Simulation summary

Mo₃W₄ [I4/mmm], +1% [110] uniaxial strain
functional: GGA-PBEsol
remark: doubtful
electronic density of states near the Fermi level (within about 0.2 eV): 0.490 states/eV per atom

Ag₃Nb [P4/nmm], -1% [001] uniaxial strain
functional: GGA-PBEsol
electronic density of states near the Fermi level (within about 0.2 eV): 0.441 states/eV per atom
elastic strain energy: 0.659 meV/atom
longitudinal stress in uniaxial tension (+) or compression (−): -1.147 GPa

SnHf₃ [P6₃/mmc]
functional: vdW-DF-cx
electronic density of states near the Fermi level (within about 0.2 eV): 0.744 states/eV per atom

TiSi [P2₁3], using the MnSi cell parameters
functional: PBEsol+SOC
electronic density of states near the Fermi level (within about 0.2 eV): 0.735 states/eV per atom